First-principles data

PBEsol gives the (100) surface of CuInGa3 [P21/m] (11.9 Å film) a work function Φ of 4.38 eV.